First-principles data

crystal; case; method; remark; EB(W 4f7/2) (EF = 0, calibrated to one experimental line) [eV]; W 4f7/2 binding energy shift relative to the substrate peak [eV]; ΔBE_initial(W 4f7/2) vs. substrate peak [eV]; final-state contribution to the W 4f7/2 core-level shift relative to the substrate peak [eV]
pristine tungsten (110) substrate; "surface W atom (bonded to 10 W, and to Ru of the adsorbate; level with the adsorbate-free surface's top heavy atom; one of 2 alike) beside intact adsorbed RuCp2, surface coverage 0.88 nm⁻²"; r2SCAN ΔSCF on r2SCAN+rVV10 geometries; "its lab check passed, but had no case like this; partly dissociated, with a bond stretched by over 18%"; 31.25; -0.14; -0.11; -0.03